First-principles data

Crystal, Space group, Method, Result, experiment
Pb11Ta5O26, C2/m, r2SCAN meta-GGA, density 9.56 g cm⁻³; signed distance to the hull of all other phases (positive above) 29 meV per atom; cohesive energy of the solid 5.46 eV atom⁻¹; DOS at the Fermi level 0.02 per eV per atom, -
CuCdAlTe3, Cm, r²SCAN+rVV10, density 5.52 g cm⁻³; signed distance to the hull of all other phases (positive above) 16 meV per atom; cohesive energy of the solid 3.21 eV atom⁻¹, -
ScVTe2O8, P21/c, r²SCAN+rVV10, density 4.87 g cm⁻³; signed distance to the hull of all other phases (positive above) -6 meV per atom; cohesive energy of the solid 5.24 eV atom⁻¹, density = 4.742 g/cm³ (calculated from unit cell)
ordered Ba1.5Sr0.5CaWO6, P1, r²SCAN+rVV10, density 6.55 g cm⁻³; signed distance to the hull of all other phases (positive above) 8 meV per atom; cohesive energy of the solid 6.33 eV atom⁻¹, -
alpha-GeSe, -, vdW-DF-cx, density 5.61 g cm⁻³; signed distance to the hull of all other phases (positive above) 7 meV per atom, "density = 5.6 g/cm³ (orthorhombic, 298 K)"
YAgGa, C2/m, r2SCAN meta-GGA, density 7.02 g cm⁻³; signed distance to the hull of all other phases (positive above) 29 meV per atom; cohesive energy of the solid 3.82 eV atom⁻¹; DOS at the Fermi level 0.43 per eV per atom, -
zircon ErVO4, -, r²SCAN+U, density 6.03 g cm⁻³; signed distance to the hull of all other phases (positive above) -158 meV per atom, -
NdThCo4, Pmmm, r2SCAN meta-GGA, density 9.01 g cm⁻³; signed distance to the hull of all other phases (positive above) 24 meV per atom; DOS at the Fermi level 0.66 per eV per atom, -